Computed values

| formula | symmetry | method | density [g/cm³] | energy above competing phases [meV/atom] | cohesive energy [eV/atom] | states at Fermi level [per eV per atom] |
|---|---|---|---|---|---|---|
| Th₂La₃As₅ | I4/mmm | r2SCAN+rVV10 | 7.38 | 12 | 5.81 | 0.35 |